Simulation summary

[ωB97M-V/SMD//B3LYP-D4] first transition state in the aqueous cleavage of the Ge-Si bond of Ge(OH)2-Si on an edge of a ten-atom cage cut from silicon and capped with H, as on a (100) face, with Si elsewhere (a cluster model of SiGe) by HF, 3 further explicit waters, etchant at 1 mol/L, associative path; at this point: Ge-F forms: Wiberg bond index of the Ge–Si bond to the leaving group = 0.93, IAO partial charge of the central Ge = 0.88 e, charge of the departing Si atom in the intrinsic atomic orbital basis = 0.06 e, forming-bond Ge–F Wiberg index = 0.13
[RPBE on rescaled r2SCAN geometries] niobium monophosphide (I41md, tetragonal), cleavage fracture on (001) planes, NbAs structure, interlayer spacing of 1.91 Å at the cleavage plane before separation, one face Nb-terminated and the other P-terminated (remark: not checked against measurements; the clean faces are a reconstruction, which may need heat to form): relaxed cleavage energy (sum over both faces, 1×1 cell) = 2.77 J/m2
[optB88-vdW//rev-vdW-DF2] Co(iPr-dad)2 adsorbed on Si-terminated CoSi2(111) precovered with 6.1 H per nm², 1.49 nm² cell, iPr-dad: 1,4-diisopropyl-1,4-diazabutadiene (remark: the same calculation in rev-vdW-DF2 missed its lab check on clean surfaces): adsorption energy E_ads (negative = bound) = -1.61 eV, adsorption energy penalty vs. the clean surface (positive = weaker binding) = 0.10 eV
[r²SCAN] a-In–Ga–Zn–O with cation ratio In:Ga:Zn = 2:1:3, O atom (bonded to 1 In and 2 Zn; to 1 In and 3 Zn without the defect; 3.09 Å from the defect) at an O vacancy (charge +2; the missing O was bonded to 2 In and 2 Zn; nearest metals In at 2.3 Å, In at 2.6 Å, Zn at 2.7 Å, Zn at 3.0 Å and Zn at 3.1 Å) (remark: not checked against measurements; a learned potential made the glass; without the cell's charged background, about 0.2 eV higher per unit of positive charge; with the core hole its sign may differ): initial-state O 1s core-level binding energy shift relative to the O average in the defect-free film = -0.23 eV, initial-state O 1s core-level binding energy shift relative to the same atom in the defect-free structure = -0.07 eV